crystal & symmetry & case & functional & calculated minimum direct energy gap [eV] \\
\hline
Ag3BiO3 & R3c & - & HSE06@PBE & 2.753 \\
RuGa2 & Fddd & on the lattice of RuAl2 & HSEsol & 1.385 \\